Simulation summary

Within DFT-r2SCAN, Nb5Ge3B (P63/mcm) (r2SCAN lattice parameters and atomic positions) is found to have a Fermi velocity averaged over the Fermi surface of 4.08 ×10⁵ m/s.
the Pd-Ga compound Pd13Ga5 (C2/m) (r2SCAN-optimized geometry with lattice parameters b < c < a) was studied in DFT-HSE06, where its Fermi velocity averaged over the Fermi surface equals 7.38 ×10⁵ m/s.